First-principles data

compound & space group & system & method & remark & result \\
\hline
W & Im$\bar{3}$m, No. 229 & (111) biaxial tension, equal in-plane strains, zero out-of-plane normal stress & DFT-PBEsol & past the first instability in r2SCAN & mean in-plane true stress σ$_∥$ (biaxial ε = 24%) 50.6 GPa \\
CH$_3$CH(CH$_3$)NCH$_2$/CoAl(110) with mixed Al/Co termination & - & - & optB88-vdW//rev-vdW-DF2 & the same calculation in rev-vdW-DF2 missed its lab check & binding energy to the surface (negative if bound) -2.02 eV; formation energy taking CH$_4$(g), NH$_3$(g) and H$_2$(g) as reference states 2.10 eV \\